{"compound": "anatase TiO2", "system": "substitutional As on the Ti site", "method": "HSE", "remark": "this charge state isn't settled", "distance from the As atom to its nearest neighbour, O (charge +1) [Å]": 1.82, "displacement of the As atom from the lattice site (charge +1) [Å]": 0.01, "distance from the As atom to its nearest neighbour, O (charge -1) [Å]": 2.02, "displacement of the As atom from the lattice site (charge -1) [Å]": 0.00}
{"compound": "an adlayer of CO on Si-terminated Mo3Si(110)", "system": "1.35 nm² cell", "method": "r2SCAN+rVV10//rev-vdW-DF2", "remark": "not checked against measurements; lies above a mixture of thinner and denser layers in rev-vdW-DF2", "mean adsorption energy per adsorbate (negative if bound) (6.7 per nm²) [eV]": -1.57, "mean adsorption energy per adsorbate (negative if bound) (7.4 per nm²) [eV]": -1.46, "mean adsorption energy per adsorbate (negative if bound) (8.9 per nm²) [eV]": -1.32}